Calculations on matlockite-type barium hydride bromide with r²SCAN+rVV10 yield a mean phonon frequency (Ba) of 89 cm-1, a mean phonon frequency (H) of 790 cm-1 and a mean phonon frequency (Br) of 91 cm-1. Calculations on mobile electrons in Y2O2(CN2) (yttrium oxide carbodiimide) (P-3m1, no. 164) with HSE06 + SOC yield a highest power factor over relaxation time (300 K) of 4.0 ×10¹⁰ W/(m K² s), a highest power factor over relaxation time (600 K) of 12 ×10¹⁰ W/(m K² s) and a highest power factor over relaxation time (900 K) of 26 ×10¹⁰ W/(m K² s). Calculations on AgCu2VSe4 (P-42m, no. 111) with r²SCAN (remark: signs depend on the cell's orientation) yield a second-harmonic coefficient (d14) of -1.77 pm/V. Calculations on HgP2 (Pna2_1, no. 33) with HSE06 + SOC yield a undoped Seebeck coefficient (900 K) of 23 μV/K. Calculations on CuPdO2 (Pmna, no. 53) (T/K = 300) with r²SCAN yield a frequency below which heat is carried in 100 nm grains (50%) of 104 cm-1 and a frequency below which heat is carried in 100 nm grains (90%) of 216 cm-1. Calculations on mobile electrons in Li3RhH4 (Cmcm, no. 63) with HSE06 + SOC yield a Seebeck coefficient at 300 K (doping 1e+18 per cm³) of -462 μV/K, a Seebeck coefficient at 300 K (doping 1e+19 per cm³) of -269 μV/K, a Seebeck coefficient at 300 K (doping 1e+20 per cm³) of -111 μV/K and a Seebeck coefficient at 300 K (doping 1e+21 per cm³) of -41 μV/K. With r²SCAN, we obtain for RbSbBrF3 (P-1, no. 2) a mean on site force constant (Rb) of 31 N/m, a mean on site force constant (Sb) of 309 N/m, a mean on site force constant (Br) of 33 N/m and a mean on site force constant (F) of 112 N/m. Calculations on Sr3V2H2O5 (Immm, no. 71) (T/K = 300) with r²SCAN yield a lattice thermal conductivity within one 100 nm grain (a) of 4.9 W/(m K), a lattice thermal conductivity within one 100 nm grain (b) of 6.6 W/(m K) and a lattice thermal conductivity within one 100 nm grain (c) of 3.2 W/(m K). Calculations on MnPtPaO6 (C2/c, no. 15) (T/K = 300) with r²SCAN yield a frequency below which heat is carried (50%) of 59 cm-1 and a frequency below which heat is carried (90%) of 256 cm-1. With r²SCAN+rVV10, we obtain for KCoUSe3 (Cmcm) (at 300 K) a cubic forces at classical thermal displacements percent of harmonic of 22, a four phonon percent of heat carrying phonons scattering of 11 and a tunnelling percent of conductivity of 4. With r²SCAN+rVV10, we obtain for Ag2MgSnTe4 (I-42m, no. 121) a rms displacement at 298 K (Te, c) of 0.140 Å and a rms displacement at 298 K (Te, perpendicular to c) of 0.153 Å. Calculations on mobile electrons in AgInS2 (silver indium disulfide) (R-3m, no. 166) with r²SCAN + SOC (remark: The undoped crystal's own electrons and holes change the coefficient by 10 μV/K or more up to 10¹⁹ per cm³ at 600 K and up to 10²⁰ at 900 K, and the second set's often at heavier doping and lower temperature too. Those values hang on the gap, and on giving electrons and holes the same relaxation time. r2SCAN usually makes a gap too narrow. HSE06 gives these bands a gap of 0.90 eV) yield a highest power factor over relaxation time (300 K) of 9.7 ×10¹⁰ W/(m K² s), a highest power factor over relaxation time (600 K) of 24 ×10¹⁰ W/(m K² s) and a highest power factor over relaxation time (900 K) of 41 ×10¹⁰ W/(m K² s). Calculations on BaSnSi3O9 (P-6c2) with HSE yield an electronic permittivity of 2.68, a refractive index of 1.64, a birefringence of 0.019, a reflectance below the gap of 0.059 and an electronic polarisability of 16.8 Å³ per formula unit. Measurements on it find a refractive index of 1.685 (pabstite, at 589 nm, in the basal plane). Calculations on the O 1s core level of Te4O9 (R-3, no. 148) (reference: IrO2, in space group 136) with r²SCAN yield a binding energy from the valence band top of 528.58 eV, a binding energy shift of -1.42 eV, an initial state part of the shift of -2.84 eV and a screening part of the shift of 1.42 eV. Calculations on NdAuIn (P-62m, no. 189) with r²SCAN yield an electron phonon coupling lambda of 0.33, a three lowest branches share of lambda of 33 %, a superconducting temperature without 4f moments of 0.00 K, a superconducting temperature anisotropic without 4f moments of 0.00 K, a Sommerfeld coefficient with phonon enhancement of 4.1 mJ/(K² mol of formula units) and a states of both spins at Fermi level of 0.44 per eV per atom. With r²SCAN, we obtain for Ca2PdGe3 (P6/mmm) a plasma energy of 3.4 eV, a root mean square Fermi speed of 0.67 ×10⁶ m/s, a states of both spins at Fermi level of 0.21 per eV per atom, an electron phonon coupling lambda of 0.28, a transport electron phonon coupling of 0.31 and a phonon energy below which half of the transport coupling lies of 11 meV.